Computed values

Formula; Space group; Method; Lowest ω_opt(Γ) (< 0 if imaginary) [cm⁻¹]; ⟨ε∞⟩; Static refractive index n(0) averaged over directions
Na2Ta2SeS3; P3m1; r²SCAN; 41.37; 10.40; 3.226